AlB7N8 [P3m1], biaxially strained by +1% in the (0001) plane, cell otherwise fixed / r2SCAN / mean nearest-neighbour distance 1.576 angstrom / shortest B–neighbor distance in the first coordination shell 1.533 angstrom / longest B–neighbour distance in the first coordination sphere 1.618 angstrom